{"formula": "Si dangling bond with three Si back-bonds in the near-interface region of Si(001) covered by SiO2", "case": "0.7 Å into the Si from interface 2, total charge 0, reaction: Si• + H2 → Si-H + H", "xc": "RPBE + transition-state theory with a kT/h prefactor", "remark": "one path at one site in one model; the released atom ends up bonded, not free; an end point may not be fully relaxed; more than one step, with one saddle converged; the same calculation in HSE06 missed its lab check", "log10 of the zero-point-corrected forward rate per second (at 125 °C)": -2.5, "log10 of the zero-point-corrected forward rate per second (at 400 °C)": 4.0, "log10 of the zero-point-corrected reverse rate per second (at 125 °C)": 1.5, "log10 of the zero-point-corrected reverse rate per second (at 400 °C)": 6.4}